DFT results

GeNi6Ti (P4/mmm, #123)
functional: GGA-PBEsol
c33: 304.6 GPa
c44: 134.9 GPa
Poisson's ratio (Hill): 0.296
vL (polycrystal): 6.334 km/s
transverse wave speed cT in a polycrystalline solid: 3.410 km/s
elastic Debye temperature θD: 508.1 K

Rh3Ni3Ag2Al8 (P4/mmm), on the lattice of Rh3Ni3Cu2Al8
functional: r²SCAN
c33: 277.2 GPa
c44: 127.4 GPa
Poisson's ratio (Hill): 0.339
vL (polycrystal): 6.557 km/s
transverse wave speed cT in a polycrystalline solid: 3.239 km/s
elastic Debye temperature θD: 464.9 K

Ge2RuTa2 (P4/mbm, #127), fixed Hf2RuGe2 cell
functional: GGA-PBEsol
c33: 206.7 GPa
c44: 79.59 GPa
Poisson's ratio (Hill): 0.279
vL (polycrystal): 4.618 km/s
transverse wave speed cT in a polycrystalline solid: 2.556 km/s
elastic Debye temperature θD: 331.5 K

Hf3N6TaZr2 (P3m1, #156)
functional: r²SCAN
c33: 570.8 GPa
c44: 131.0 GPa
Poisson's ratio (Hill): 0.248
vL (polycrystal): 6.578 km/s
transverse wave speed cT in a polycrystalline solid: 3.807 km/s
elastic Debye temperature θD: 556.4 K